Ga4Se3S (space group Cm)
functional: BLYP+D3(BJ)
remark: doubtful: it includes the strain energy of another functional's geometry
energy of mixing from GaSe and GaS in the P-6m2 structure: 5.671 meV/atom